formula	space group	case	method	remark	result
heterobilayer of ZrSSe atop HfSe₂ obtained from AbC CaB stacking by shifting the upper layer 1/6 of the cell's long diagonal, Se-Zr-S from the bottom	-	sites lettered from the bottom, anions in capitals, strained to a common lattice, AbC AbC is at 1/3	r2SCAN+rVV10	not checked against measurements	relative energy with respect to AbC AbC stacking 53.43 meV per unit cell; interlayer distance between facing atomic planes 3.468 angstrom; out-of-plane potential difference (top minus bottom, in vacuum) 43.8 mV
OH-terminated amorphous InGaZnO₄ (6.9 OH nm⁻²)	-	band of the rock of CH3 bonded to C (mixed with the C-C stretch of CH3 bonded to C; the highest in wavenumber of 3 such; one mode per cell) at the reacting site before the step O-SiH2(NHtBu)* + H2O → O-SiH2(OH)* + tBuNH2 (earlier: SiH2(NHtBu)2 binds at O-H and loses NHtBu as tBuNH2), 1.2 nm² cell	GGA-PBEsol	not checked against measurements; one small patch, and a learned potential made the glass	IR intensity per cell with the field normal to the surface 0.1 km/mol
α-cristobalite SiO₂(101) slab with single (Q3) silanols at a coverage of 4.9 nm⁻²	-	N atom (in C4H11N2Sb; bonded to 2 C and Sb; accepting an H bond from O) of the adsorbed product of the step O-Sb(NMe2)2* + H → O-Sb(NMe2)(NMeCH2)* + H2 (earlier: Sb(NMe2)3 binds at O-H and loses NMe2 as HNMe2), coverage 0.61 per nm²	r2SCAN+rVV10	the product may have lower forms	internuclear distance of the nitrogen-carbon bond 1.47 angstrom; internuclear distance of the nitrogen-antimony bond 2.11 angstrom; H···A hydrogen-bond length (accepted from O) 1.58 angstrom; height h above the top non-H atom of the adsorbate-free slab 1.7 angstrom
HfN	Fm-3m	C trapped at a vacancy of N, C next to 6 Hf, including the vacancy's formation, C taken from diamond, removed N referred to the pure element	RPBE on rescaled r2SCAN geometries	not checked against measurements	solution energy E_sol excluding zero-point energy 0.55 eV
periclase (MgO)	-	nitrogen atom occupying an oxygen lattice site paired with a nitrogen atom occupying an oxygen lattice site, in its lowest form at each charge	r²SCAN	not checked against measurements	relaxation volume in charge state +3 with the Fermi level at the valence band maximum 22.3 Å³; relaxation volume in charge state +3 with the Fermi level at the conduction band minimum 51.7 Å³
a bilayer of PtSSe (S-Pt-Se from the bottom) on PtSSe (Se-Pt-S from the bottom) in AcB CaB stacking	-	sites lettered from the bottom, anions in capitals	HSE06 on r2SCAN+rVV10 geometries	not checked against measurements	change in average atomic-site electrostatic potential from the bottom layer to the top layer -89.0 mV
the reaction Al(CH3)3* → Al(CH3)2* + CH3* on Rh(211) precovered with 1.7 hfac per nm²	-	1.78 nm² cell, hfac: hexafluoroacetylacetonate	harmonic transition-state theory on optB88-vdW//rev-vdW-DF2	the same calculation in rev-vdW-DF2 missed its lab check on clean surfaces' barriers; the layer rearranges into a higher form than its reference, and a lower one may exist; an adsorbed state may be short-lived; it may split as it lands; the layer has a lower arrangement that the search missed; the search may have missed a lower arrangement of the layer; may be too fast, as any rise to the separated fragments isn't counted	log10 k_fwd (s⁻¹) at 200 °C 9.2; log10 k_fwd (s⁻¹) at 300 °C 9.9; log10 k_fwd (s⁻¹) at 400 °C 10.4
gaseous Zr(NMe2)2(OH)	-	name: bis(dimethylamido)(hydroxo)zirconium	G0W0@ωB97X-D3(BJ)//ωB97X-D3(BJ)	not checked against measurements	ionization energy of occupied level 7, counted from the highest, degenerate levels grouped 11.4 eV; ionization energy of occupied level 8, counted from the highest, degenerate levels grouped 11.8 eV; ionization energy of occupied level 9, counted from the highest, degenerate levels grouped 12.8 eV; ionization energy of occupied level 10, counted from the highest, degenerate levels grouped 13.2 eV; ionization energy of occupied level 11, counted from the highest, degenerate levels grouped 13.7 eV; ionization energy of occupied level 12, counted from the highest, degenerate levels grouped 15.0 eV
amorphous ternary oxide containing indium and gallium in a mole ratio of 1 to 5	-	Ga atom (bonded to 4 O; 3.92 Å from the defect) at an O vacancy holding two H (charge +2; as one H on metal and a hydroxyl; the missing O was bonded to 1 In and 2 Ga; nearest metals Ga at 1.8 Å, Ga at 1.9 Å, In at 2.3 Å, Ga at 3.1 Å and Ga at 3.3 Å)	LAK on r2SCAN geometries	such values missed their lab check; a learned potential made the glass	⁷¹Ga quadrupolar coupling constant C_Q 7.4 MHz
aqueous [Pt(C2O4)2]²⁻	-	square planar, singlet, ligand bound by 4 carboxyl O; ligand, in any protonation state: oxalate	B3LYP-D4/C-PCM with no outer waters	-	r(Pt–O_carboxyl) 2.029 angstrom
cubic SrTiO₃	Pm-3m	gadolinium atom occupying a strontium lattice site	DD-RSH-CAM	this method missed its lab check on levels	luminescence band width at 300 K for capture of a hole by the defect with charge 0 0.64 eV
reaction Al(N(CH3)2)* → Al* + N(CH3)2* on Al/Rh-terminated RhAl(110) precovered with 15.8 Al per nm²	-	1.01 nm² cell	optB88-vdW//rev-vdW-DF2	this method puts whole depositions too far uphill; the surface itself rearranges	ΔE_rxn (species adsorbed separately) 0.30 eV
the gas-phase ligand exchange AlH2(C2H5) + SiH4 → AlH3 + SiH3CH2CH3	-	-	CCSD(T)//ωB97X-D3(BJ)	not checked against measurements	reaction enthalpy ΔHr (298 K) -3.4 kJ mol⁻¹
N dangling bond (backed by two Si) with O in place of the N near the interface of nitrided SiO2 on Si(110)	-	0.2 Å into the Si from interface 2	HISS	one site in one model; shallow levels aren't counted	most stable charge state over the full Si bandgap 0.00 e
Ni(111) with 4.8 Cl per nm² on its terrace	-	etch step *NiCl + *Cl → NiCl2(g) (the Ni is an adatom, and takes Cl from the terrace), 0.83 nm² cell	r2SCAN+rVV10	another form of the site takes a further ligand with no barrier; the saddle may be that of another motion	ZPE(TS) − ZPE(IS) -0.01 eV
H at an interstitial site in amorphous In-Zn oxide (In:Zn = 1:5 at. ratio)	-	mean over sites	HISS + transition-state theory with r2SCAN prefactors	a learned potential made the glass; not checked against measurements; in r2SCAN it would probably ionise first at some sites; a larger cell would probably lower r2SCAN's barrier at some sites	log10(k/s⁻¹) of the lowest-barrier metal-to-metal H hop at 100 °C, q = -1 -1.0
zinc-blende GaAs	-	arsenic-on-gallium antisite defect paired with a gallium-on-arsenic antisite defect, charge -1, spin 1/2, about C3v symmetry, nucleus: Ga with 4 As at 2.45 to 2.46 Å, 9.32 Å from the atom with the most spin	HSE	this charge is never the stable one; rough, as it's sensitive to the k-mesh; the isotropic part lacks core polarization	smallest-magnitude principal value of the ⁶⁹Ga hyperfine tensor 12.4 MHz; intermediate-magnitude principal value of the ⁶⁹Ga hyperfine tensor 12.4 MHz; principal value of A(⁶⁹Ga) with the greatest magnitude 12.8 MHz
hexagonal SiC	P6₃mc	wurtzite structure, in shear on (0001) along [1-100], other stresses relaxed	r²SCAN	-	Si-C bond length (most elongated bond of this type) under a shear strain of 0% 1.897 angstrom; Si-C bond length (most elongated bond of this type) under a shear strain of 1.4% 1.897 angstrom; Si-C bond length (most elongated bond of this type) under a shear strain of 3.5% 1.898 angstrom; Si-C bond length (most elongated bond of this type) under a shear strain of 7% 1.901 angstrom; Si-C bond length (most elongated bond of this type) under a shear strain of 10.5% 1.907 angstrom; Si-C bond length (most elongated bond of this type) under a shear strain of 14% 1.915 angstrom
amorphous In-Zn oxide (In:Zn = 1:2)	-	In atom (bonded to 6 O; to 5 O without the defect; 3.63 Å from the defect) at an O vacancy (charge +2; the missing O was bonded to 5 Zn; nearest metals Zn at 2.0 Å, Zn at 2.1 Å, Zn at 2.1 Å, Zn at 2.5 Å and Zn at 2.5 Å)	r²SCAN	not checked against measurements; a learned potential made the glass; includes a lasting rearrangement of the glass; without the cell's charged background, about 0.2 eV higher per unit of positive charge; with the core hole its sign may differ	In 1s XPS binding energy shift (initial-state approximation) referenced to the mean of all In sites in the defect-free film -0.21 eV; defect-induced initial-state shift in the In 1s binding energy of the same atom -0.43 eV
surface reaction SiH₃Cl(a) → SiH₂Cl(a) + H(a) on the Si termination of NiSi₂(111) in the presence of 15.6 preadsorbed Si atoms per nm²	-	1.15 nm² cell	harmonic transition-state theory on r2SCAN+rVV10//rev-vdW-DF2	the same calculation in rev-vdW-DF2 missed its lab check on clean surfaces' barriers	log10 k_fwd (s⁻¹) at 200 °C 3.5; log10 k_fwd (s⁻¹) at 300 °C 4.8; log10 k_fwd (s⁻¹) at 400 °C 5.8; base-10 logarithm of the reactive sticking coefficient at 300 °C -7.8
sinoite (Si₂ON₂)	-	bismuth atom occupying a silicon lattice site	DD-RSH-CAM	spin-orbit coupling matters here, and is left out; the host's gap may be too wide; this method missed its lab check	charge-state transition level (3-/4-) referenced to the VBM 6.93 eV; charge-state transition level (3-/4-) under the CBM 1.20 eV
PH3 adsorbed on Al-terminated Ni2Al3(10-11)	-	-	rev-vdW-DF2	-	ΔE_ZPE,ads 0.06 eV; q_Bader(ads) -0.17 e; change in work function due to adsorption of one adsorbate per 1.21 nm² -0.43 eV; harmonic ν_max of the adsorbate 2334 cm^-1
the reaction SiI2CH3* → SiICH3* + I* on Sc/Si-terminated ScSi(010) (axes c < a < b)	-	-	harmonic transition-state theory on RPBE//rev-vdW-DF2	further bonds break past the saddle	log10 k_fwd (s⁻¹) at 200 °C 6.8; log10 k_fwd (s⁻¹) at 300 °C 8.0; log10 k_fwd (s⁻¹) at 400 °C 8.9
a Si vacancy near the interface of SiO2 on the polar faces of 4H-SiC (model 3)	-	5.8 Å into the 4H-SiC from interface 1, the Si face, (0001), of 4H-SiC against SiO2, at a site bonded to 4 C	HSE	one site in one model; the defect moves or rebonds away from this site; this method missed its lab check	isotropic C-13 hyperfine coupling of the atom with the most spin at charge state 0 61.9 MHz